## monoclinic HfO2 (P21/c), molybdenum in an interstitial position, net magnetization 0 μB (q = 0), 1 μB (q = -1), metastable geometry for q = 0
r2SCAN results
remark: a lower electronic state was found; such energies were too low in their lab check
vertical photoionisation energy for electron release from charge state -1: 1.63 eV